DFT results

[HSE06@PBE] LiOH (No. 129), -1% equibiaxial strain in (001): computed smallest direct gap = 6.199 eV
[DFT (PBEsol)] Zr2LaKO6 (No. 38): density = 5.409 g/cm³, mean distance to the nearest neighbour = 2.178 Å, lattice constant a = 8.301 Å, lattice constant b = 5.787 Å, lattice constant c = 5.834 Å, mean distance from the Zr site to its 6 nearest neighbours = 2.078 Å
[MACE-MPA-0+D3(BJ) (machine-learned potential)] ZnSnS2 (No. 8) (remark: doubtful: it relaxed to a cell whose proportions differ from the given one's by over 8%; without LO-TO splitting): highest zone-center phonon = 307 cm-1
[LAK] Ti6BSn2 (No. 189) (remark: doubtful: it includes the strain energy of another functional's geometry): formation energy = -0.37 eV/atom
[DFT (PBEsol)] SnSi2 (No. 139): density of states within about 0.2 eV of the Fermi level = 0.456 states/eV per atom, mean Fermi velocity = 12.51 10⁵ m/s, energy relative to the P-3m1 structure = 120.8 meV/atom
[DFT-LDA] Ca2SrPBi (No. 123): lowest optical phonon at the zone centre (negative if imaginary) = 50.81 cm⁻¹
[DFT (PBE)] Pb4S3Se (Pmmm): density = 7.514 g/cm³, mean distance to the nearest neighbour = 3.006 Å
[DFT (PBE)] Mg4Sn3SiP8 (P3m1): shear modulus (Hill average) = 21.70 GPa, Young's modulus (Hill average) = 57.33 GPa, elastic constant C11 = 86.70 GPa, elastic constant C12 = 46.73 GPa, elastic constant C13 = 28.77 GPa, elastic constant C33 = 98.15 GPa